DFT results

YFeGe2 (space group R-3m, #166) / DFT (LDA) (remark: not the ground state) / density of states N(E) averaged over approximately E_F ± 0.4 eV: 0.819 states/eV per atom / spin polarization near the Fermi level: -39.00 % / maximum local spin moment: 1.416 μ_B
La2SeF2Cl2 (space group R-3m, #166), atomically thin sheet, 1 monolayer / HSE06+D3 / calculated minimum direct energy gap: 3.782 eV / harmonic average of the effective mass of holes over crystal directions: 0.588 m_e
V5Ru (space group Cmmm, #65) / PET-OMAD-S (machine-learned potential) / Debye temperature from elastic constants: 394.2 K
Cs2Ag2ZrS3Se (space group P1, #1), neutral Ag monovacancy (site 1 of 2), 36 atoms/cell / DFT-r2SCAN / average outward displacement of the defect's nearest neighbors: 0.112 Å / maximum host-atom displacement: 0.164 Å
Mg2VNi9 (space group P4/mmm), Ti substituting for V, 1 in 4 / PET-OMat-S (machine-learned potential) / energy of substitution: -0.75 eV
gadolinium niobate (space group C2/c, #15), Ti substitutional on Gd, 1 out of 4 / DFT-PBEsol / net spin magnetization integrated over the cell: 22 μ_B / maximum local spin moment: 6.868 μ_B
Ba3Hf2MnO9 (space group P-3m1), neutral O vacancy (next to 1 Hf and 1 Mn), 30-atom cell / BLYP / calculated energy gap between occupied and unoccupied states: 0.106 eV
Mg2Hg4S2TeSe3 (space group P1, #1) / optPBE-vdW (remark: doubtful: it includes the strain energy of another functional's geometry) / formation energy: -0.50 eV per atom
wurtzite-derived Mg2SbN3 (space group Cmc21, #36) / HISS+SOC / calculated minimum direct energy gap: 3.562 eV
BaCuBi (space group P63/mmc, #194), Ge substitutional on Bi, 1 out of 8 / DFT-HSE06 / energy of substitution: 1.10 eV
Ag10Zn2AsP (space group I4/mmm, #139) / DFT-PBEsol / v_L (polycrystal): 3.844 km s⁻¹ / polycrystalline shear wave velocity: 1.691 km s⁻¹ / Debye temperature from elastic constants: 220.1 K
Fe4Co (space group P-3m1, #164), (10-10) face, 8.4 Å thick / DFT-PBEsol (remark: doubtful) / surface energy γ: 3.27 J m⁻²
Pt4SSe5Te2 (space group P1, #1), neutral interstitial Se, 24-atom simulation cell, with respect to the elemental phases / rVV10 / ΔE_f: 2.01 eV
K4Ag2SbBi (space group Amm2, #38) / PET-OMAD-S (machine-learned potential) / formation energy: -0.34 eV per atom
sodium carbide (space group Immm, #71), (010) face, 10.8 Å thick / HSE12 / E_vac − E_VBM: 6.31 eV
Mo2STe3 (space group P-6m2), neutral S interstitial, 48-atom cell, from the pure elements / DFT (LDA) (remark: doubtful: it includes the strain energy of another functional's geometry) / ΔE_f: 1.24 eV